The band of the O-H stretch of weakly hydrogen-bonded OH bonded to Si (3 modes per cell) at the reacting site before the step O-H* + Hf(OMe)4 → O-Hf(OMe)3* + MeOH on α-cristobalite SiO2(101) with 4.9 single silanols per nm² (1.6 nm² cell) was studied in PBEsol (remark: not checked against measurements), where its surface-normal component of the infrared intensity per cell equals 43 km/mol.
The band of the symmetric B-H stretch of BH3 bonded to Si (one mode per cell) at the reacting site after the step B2H6(g) → BH3* + BH3(g) (at an adatom and the nearest rest atom (bare Si and bare Si)) on clean Si(111)-2×2 with adatoms (1.5 nm² cell) was studied in PBEsol (remark: not checked against measurements; the product may have lower forms; rough, from few k-points), where its absolute IR intensity A per cell (E ∥ surface, both directions summed) equals 0.8 km/mol.